Compound  Case  Theory  Remark  Result
a-InGaZnO4 (low density, 5.53 g/cc)  O atom (bonded to 1 In, 1 Ga and 1 Zn; 3.13 Å from the defect) at an O vacancy (charge +2; the missing O was bonded to 1 In and 3 Zn; nearest metals Zn at 2.1 Å, In at 2.2 Å, Zn at 2.7 Å, Zn at 2.8 Å and Ga at 3.3 Å)  HSE06 on r²SCAN geometries  such values missed their lab check; a learned potential made the glass  quadrupole coupling C_Q of ¹⁷O 5.94 MHz
methyl-functionalized amorphous SiO2 (model of SiOCH) with 2.8 Si-CH3/nm² and 1.4 OH/nm²  inhibitor layer of trimethoxy(phenyl)silane (bound by SiPh(OMe)3 + H* → SiC8H11O2* + CH4O), 1.45 nm² supercell  optB88-vdW//r²SCAN+rVV10  r2SCAN+rVV10 missed its lab check on layers' densities and losses; another form might fill its gaps; one patch of a glass that a learned potential made; the slab may have a lower form; this layer may not form  saturation coverage (until sites run out or further molecules gain over 0.5 eV less than the first) 0.7 molecules per nm²